harmonic transition-state theory on r2SCAN+rVV10//rev-vdW-DF2 run on dissociation of adsorbed HCOO into adsorbed HCO and O on Rh(100) (remark: the same calculation in rev-vdW-DF2 missed its lab check on barriers) finished: log10 of the rate constant of the forward reaction in s⁻¹ at 200 °C = 3.1, log10 of the rate constant of the forward reaction in s⁻¹ at 300 °C = 4.7, log10 of the rate constant of the forward reaction in s⁻¹ at 400 °C = 5.8, log10(k_rev/s⁻¹) at 300 °C, per site at unit coverages = 3.0
LAK on r2SCAN geometries run on amorphous GaZnO_x (Ga/Zn = 1/2), H atom (neighbours Zn at 1.68 Å (which has 3 O), Zn at 1.72 Å (3 O); nearest O at 2.94 and 2.94 Å) at an O vacancy holding one H (charge +1; as H on metal; the missing O was bonded to 1 Ga and 3 Zn; nearest metals Zn at 1.7 Å, Zn at 2.3 Å, Zn at 2.5 Å, Zn at 2.6 Å and Ga at 3.3 Å) (remark: such values missed their lab check, which had only other elements; a learned potential made the glass; includes a lasting rearrangement of the glass) finished: quadrupolar coupling C_Q(²H) = 0.067 MHz, η (EFG) = 0.26
LAK on r2SCAN geometries run on amorphous InZnO_x (In/Zn = 1/2), O atom (bonded to 4 Zn; to 1 In and 4 Zn without the defect; 3.77 Å from the defect) at an O vacancy holding two H (charge 0; as two H on metals; the missing O was bonded to 1 In and 3 Zn; nearest metals Zn at 1.9 Å, Zn at 2.0 Å, In at 2.1 Å, Zn at 2.7 Å and Zn at 2.9 Å) (remark: such values missed their lab check; a learned potential made the glass) finished: ¹⁷O quadrupole coupling constant (C_Q) = 2.93 MHz
r²SCAN run on amorphous GaZnO_x (Ga/Zn = 1/1), Ga atom (bonded to 4 O; 2.09 Å from the defect) at an O vacancy with one H 2.8 Å away (charge -1; as H on metal; the missing O was bonded to 2 Ga and 1 Zn; the metals nearest to the vacant site are Ga at 1.5 Å, Zn at 1.9 Å, Ga at 2.1 Å, Zn at 3.3 Å and Ga at 3.4 Å) (remark: such values missed their lab check; a learned potential made the glass; metals trap two of the electrons) finished: ⁷¹Ga quadrupolar coupling constant C_Q = 18.6 MHz, η (EFG) = 0.74
PBEsol on HSE06 geometries run on wurtzite GaN (P63mc), As on N's site next to Mn on Ga's site, charge +1, spin 3/2, about Cs symmetry, nucleus: Ga with 4 N at 1.94 to 1.98 Å, 3.29 Å from the atom with the most spin, mean of 2 alike (remark: the isotropic part lacks core polarization) finished: isotropic hyperfine parameter a(⁶⁹Ga) = 36.1 MHz, anisotropic part (A∥ − a_iso)/2 of the ⁶⁹Ga hyperfine interaction = 1.98 MHz
RPBE//r2SCAN+rVV10 run on β-Si₃N₄(0001) with respective NH₂ and NH surface densities of 6.0 and 6.0 nm⁻², reaction N-H* + Si(NCO)4 → N-Si(NCO)3* + HNCO (first ligand exchange), 1.50 nm² supercell (remark: r2SCAN+rVV10 missed its lab check on barriers) finished: largest minimum-to-saddle energy rise = 0.97 eV, ΔE‡ relative to separated reactants = 1.41 eV, reverse barrier from the adsorbed products = 0.90 eV, maximum rise in energy from any state to a later one on the full reaction and desorption profile = 1.41 eV
r2SCAN molecular dynamics run on tungsten disulphide (WS₂), sulfur recoil atom, 2H stacking, PKA with 3 bonded W, 150-atom cell, 0 K, lattice from r2SCAN+rVV10, launched along [-1 0.24 0.76 0.03] (38° from a bonded neighbour), path 0.9 Å from the S atom 3.0 Å in front, one trajectory with 20.6 eV recoil energy finished: PKA displacement magnitude Δr(t = 443.43 fs) = 4.48 Å
r²SCAN run on B substituting for Si at the coincidence interface of tetragonal WSi2(110) with N-terminated TiN(111), substituting on the most compressed Si site, one solute atom per 0.71 nm², matched at 4:9 surface cells, rotated by 0.2°, TiN strained by 1.2% and 0.4% (remark: not checked against measurements; an idealized interface, with no sites tried inside the TiN) finished: impurity segregation energy with respect to a substitutional lattice site in bulk WSi₂ (negative if bound) = 0.32 eV
one-shot HSE06 on r2SCAN+rVV10 orbitals and geometries run on a free-standing (100) film of 6 cation layers cut from polar orthorhombic (Pca21) Hf0.5Zr0.5O2, polar axis c, Hf and Zr in alternate planes, 1×2 cell, bare, doped with 2 Nd for Hf and 1 O vacancy per 51 Å² cell, dopants in the outermost cation layer at the face with the lower vacuum level before doping (remark: not checked against measurements; the doped film is only metastable; the k-mesh can miss a band edge; 4f levels left out) finished: ionization energy of the face with the higher pre-doping vacuum level = 8.36 eV, E_vac − E_VBM at the face with the lower vacuum level before doping = 6.48 eV, EA at the face with the higher vacuum level prior to doping = 3.82 eV, electron affinity of the surface that had the lower vacuum level before doping = 1.94 eV, computed band gap (counting any surface states) = 4.54 eV
binary-encounter-Bethe (BEB) theory on G0W0 levels//ωB97X-D3(BJ) run on gaseous Zn(allyl)Me, name: (allyl)(methyl)zinc (remark: not checked against measurements) finished: electron-impact ionisation rate coefficient for Maxwellian electrons at kT = 2 eV = 5e-16 m³/s, electron-impact ionisation rate coefficient for Maxwellian electrons at kT = 3 eV = 3.6e-15 m³/s, electron-impact ionisation rate coefficient for Maxwellian electrons at kT = 5 eV = 2.1e-14 m³/s, electron-impact ionisation rate coefficient for Maxwellian electrons at kT = 10 eV = 1e-13 m³/s
r²SCAN run on IGZO (InGaZnO₄) (P2/m), Ga–vacancy complex (Ga(Zn)–V(Zn)), ordered cation arrangement, net magnetization 1 μB (q = +2), 0 μB (q = +1) (remark: one charge is never the lowest (negative U)) finished: mass-weighted displacement ΔQ between charge states +2 and +1 = 3.36 amu^½ Å, largest shift in atomic position between the relaxed +2 and +1 charge states = 0.31 Å
ωB97M-V/SMD//B3LYP-D4 run on the second transition state in the aqueous cleavage of the B-N bond of B(NH2)2-NHB(NH2)2 (a cluster model of boron nitride) by HF2⁻, 3 further explicit waters, etchant at 1 mol/L, associative path; at this point: H transfer finished: WBI of the B–N bond to the leaving group = 0.73, IAO partial charge of the central B = 0.84 e, IAO charge on the leaving N = -0.78 e
DD-PBE0 on HSE06 geometries run on monoclinic HfO2 (P21/c), W on Hf's site next to a vacancy of O, charge +1, spin 1/2, on the O site with 4 Hf at a mean 2.20 Å, about C1 symmetry, nucleus: Hf with 6 O at 2.00 to 2.23 Å, 3.48 Å from the atom with the most spin (remark: hardly checked against measurements for such a metal; the isotropic part lacks core polarization) finished: A_iso(¹⁷⁷Hf) = -11.1 MHz, ¹⁷⁷Hf anisotropic hyperfine parameter b (A∥ = a + 2b) = -0.93 MHz
HSE06 on r2SCAN geometries run on amorphous In-Ga-Zn oxide (In:Ga:Zn = 1:3:6), Zn atom (bonded to 4 O; 3.79 Å from the defect) at interstitial H (charge -1; as a hydroxyl; nearest metals Zn at 2.6 Å, Zn at 2.7 Å, Zn at 2.9 Å, Ga at 3.0 Å and In at 3.2 Å) (remark: such values missed their lab check; a learned potential made the glass; it may ionize in a larger cell; metals trap two of the electrons, and in HSE06 such forms are almost never as stable as charge +1; the sign means little, as η is near 1) finished: ⁶⁷Zn quadrupolar coupling constant C_Q = -12.1 MHz
r2SCAN+rVV10 run on hydroxylated α-Al2O3(0001), with 15.3 bridging OH per nm², reaction O-Zr(NEtMe)3* + H2O → O-Zr(NEtMe)2(OH)* + HNEtMe (co-reactant's ligand exchange; following O-H* + Zr(NEtMe)4 → O-Zr(NEtMe)3* + HNEtMe; the grafted Zr is bonded to one O and two OH of the surface), 1.37 nm² cell (remark: the saddle covers only part of the step; so low a frequency is only rough) finished: TS imaginary frequency (lower bound) = 68 cm⁻¹
r2SCAN+rVV10 run on Sc adatom on free-standing 1L 1H-WS₂ with a V_W + 3V_S defect complex of adjacent sites, cut from the upper face, TS for passing through the sheet finished: out-of-plane position relative to the sheet centre plane = -0.66 Å, atoms-in-molecules (AIM) charge on Sc = 1.62 e, μ_Sc (Hirshfeld) = 0.02 μB, total magnetic moment = 1 μB, d_min(Sc–S) = 2.38 Å, d_min(Sc–W) = 3.04 Å
HSE06-D3(BJ)//r2SCAN+rVV10 with a CCSD(T) cluster correction run on Si(100)-(2×1), with one F on each dimer atom, etch step (*O)(*Si)(*SiF)SiF + F(g) → (*O)(*SiF)SiF2 + *Si• (F• breaking the Si-Si back bond; O inserted in one of its back bonds), 1.18 nm² cell (remark: not checked against measurements; its electronic state is in doubt) finished: energy change from the separated reactants to the product = -4.34 eV
DD-PBE0 on HSE06 geometries run on 4H-silicon carbide, Ti–C complex (Ti(Si)–Cᵢ), 4H polytype, charge -1, spin 1/2, on the quasi-cubic site of Si, about Cs symmetry, nucleus: Si with 4 C at 1.85 to 1.90 Å, 2.89 Å from the atom with the most spin, mean of 2 alike (remark: the isotropic part lacks core polarization) finished: ²⁹Si isotropic hyperfine coupling constant = -22.3 MHz, ²⁹Si dipolar hyperfine coupling T (A∥ = a_iso + 2T) = -0.73 MHz
HSE06 run on a C vacancy with added 4 H near the interface of SiO2 on the polar faces of 4H-SiC, 3.8 Å into the 4H-SiC from interface 1, the Si face, (0001), of 4H-SiC against SiO2 (remark: one site in one model) finished: net spin moment, q = +2 = 0.00 μB
PBEsol on rescaled r2SCAN geometries run on AlNTi₂ (P6₃/mmc), B interstitial (Bᵢ), in equilibrium with B₂H₆ and H₂ at 1 bar each, compound phases excluded (remark: not checked against measurements; beyond the dilute limit, so only a formal value) finished: log₁₀ solubility of B (B/host atomic ratio) at 400 °C = -1.4, log₁₀ solubility of B (B/host atomic ratio) at 800 °C = 1.1
optB88-vdW//rev-vdW-DF2 run on dissociation of Ta(CH₃)₃(NH₂)Cl₂* into Ta(CH₃)₃(NH)Cl₂* and H* on N-terminated ε-TaN(101̄1) (remark: the same calculation in rev-vdW-DF2 missed its lab check; a bond is so stretched that an adsorbate may be little more than its pieces; a pose with a barely broken bond is lower) finished: transition-state energy relative to the adsorbed reactant = 2.11 eV
HSE06 run on c-indium sesquioxide, Ga–vacancy complex (Ga(In)–V(O)), ground-state structure at each charge state q (remark: not checked against measurements) finished: algebraically smallest eigenvalue of Pij, the elastic dipole tensor, in the +2 charge state with EF at the valence-band edge (positive if the crystal expands) = -7.9 eV, intermediate principal value of the force dipole tensor (elastic dipole, positive for dilation of the crystal) in the +2 charge state, EF at the valence band top = -4.2 eV, largest principal value of the elastic dipole tensor in charge state +2 with the Fermi level at the VBM (positive for lattice expansion) = -3.1 eV
harmonic transition-state theory on rev-vdW-DF2 run on the reaction Ru(cod)(CO)3* → Ru(cyclo[CCH2CH2CHCHCH2CH2CH])(CO)3* + H* on Ru(0001) precovered with 7.5 CO per nm², 1.59 nm² cell, cod: 1,5-cyclooctadiene (remark: this method missed its lab check on clean surfaces' barriers; may be too fast, as any rise to the separated fragments isn't counted) finished: log10(sr) at 300 °C, with sr the reactive sticking coefficient without blocking by the layer = 0.0
HSE06 run on ordered GeSe₀.₂₅S₀.₇₅ (P1̄), Cl incorporated on the S sublattice (Cl(S)), atomically ordered alloy, substitution at the 2i Wyckoff site, 3 neighbouring Ge atoms, average site–Ge distance 2.44 Å (remark: this method missed its lab check) finished: transition level ε(+/-) measured from the VBM = 1.35 eV, transition level ε(+/-) measured down from the CBM = 0.29 eV